Formula, Symmetry, Case, Functional, Result
SnCo3Ge2, P6/mmm, "neutral V(Ge) defect, 36-atom supercell", PBEsol+DMFT, maximum PM-phase persistent d-shell moment 0.192 μB; max. d-shell μ_inst 1.395 μB
Ta3NbN4O4, C2, -, PBEsol+DMFT, maximum PM-phase persistent d-shell moment 0.057 μB; max. d-shell μ_inst 1.438 μB
Mg2TiO4, Pbam, "Nb substituting for Ti, 1 in 4", PBEsol+DMFT, maximum PM-phase persistent d-shell moment 0.096 μB; max. d-shell μ_inst 1.328 μB
TaNbFe2B2, Amm2, -, PBEsol+DMFT, maximum PM-phase persistent d-shell moment 1.788 μB; max. d-shell μ_inst 2.325 μB
YMn2O6, P-31m, "vanadium substituting for Mn, substitution level 1/6", PBEsol+DMFT, maximum PM-phase persistent d-shell moment 2.693 μB; max. d-shell μ_inst 2.973 μB
NbWTi2O8, Pmmm, "Hf(Ti) defect (site 1 of 2), substitution level 1/6", PBEsol+DMFT, maximum PM-phase persistent d-shell moment 0.078 μB; max. d-shell μ_inst 1.383 μB
Ta4CrMo5C4N6, P3m1, short dopant–dopant distance, PBEsol+DMFT, maximum PM-phase persistent d-shell moment 2.211 μB; max. d-shell μ_inst 2.783 μB
Ba4Mo2S5O3, C2/m, -, PBEsol+DMFT, maximum PM-phase persistent d-shell moment 1.242 μB; max. d-shell μ_inst 2.066 μB; quasiparticle mass enhancement 2.354